DFT results

formula & space group & case & theory & remark & result \\
\hline
cobalt disilicide (CoSi$_2$) & Fm$\bar{3}$m, No. 225 & Au solute, Δμ$_i$ ≤ 0 and vacancy E$_f$ ≥ 0 as the only bounds on the rich limits, no limits from other compounds & optB86b-vdW on r²SCAN geometries & not checked against measurements; a lower, disordered structure isn't counted; this route is in doubt & equilibrium interstitial diffusion activation energy Q in the Co-rich limit, measured from its lowest-energy site 3.03 eV; equilibrium interstitial diffusion activation energy Q in the Si-rich limit, measured from its lowest-energy site 3.81 eV \\
HfN & Fm-3m & dissolved Ni, rich limits set by the pure elements or spontaneous vacancies, ignoring other compounds & optB86b-vdW on r²SCAN geometries & not checked against measurements & equilibrium interstitial diffusion activation energy Q in the Hf-rich limit, measured from its lowest-energy site 5.44 eV; equilibrium interstitial diffusion activation energy Q in the N-rich limit, measured from its lowest-energy site 5.68 eV \\
tantalum disilicide (TaSi$_2$) & P6$_2$22, No. 180 & Cu solute, Δμ$_i$ ≤ 0 and vacancy E$_f$ ≥ 0 as the only bounds on the rich limits, no limits from other compounds & DFT-r2SCAN & not checked against measurements & equilibrium interstitial diffusion activation energy Q in the Ta-rich limit, measured from its lowest-energy site 4.11 eV; equilibrium interstitial diffusion activation energy Q in the Si-rich limit, measured from its lowest-energy site 3.42 eV \\
tantalum(III) nitride (TaN) & P$\bar{6}$m2, No. 187 & Ru solute, Δμ$_i$ ≤ 0 and vacancy E$_f$ ≥ 0 as the only bounds on the rich limits, no limits from other compounds & DFT-r2SCAN & not checked against measurements & equilibrium interstitial diffusion activation energy Q in the Ta-rich limit, measured from its lowest-energy site 9.71 eV; equilibrium interstitial diffusion activation energy Q in the N-rich limit, measured from its lowest-energy site 12.37 eV \\